Calculated properties

[HSE06-D3(BJ)//r2SCAN+rVV10] amorphous SiO2 with 2.1 OSiMe3 and 2.1 OH per nm², etch step (*O)3Si(OH) + HF(g) + HF(g) → (*O)2SiF(OH) + *OH + HF(g) (HF breaking the Si-O back bond, with a second HF as the proton's relay), at the Si that starts bonded to O at 1.60, O at 1.61, O at 1.62 and O at 1.65 Å, whose 1.60 Å bond breaks, 1.45 nm² cell (remark: r2SCAN+rVV10 missed its lab check on barriers; a higher saddle may lie on the way; one patch of a glass that a learned potential made; one site of one small amorphous model): activation barrier (from the adsorbed state) = 1.56 eV, transition-state energy (relative to the separated reactants) = 0.55 eV, reverse barrier (from the adsorbed products) = 0.37 eV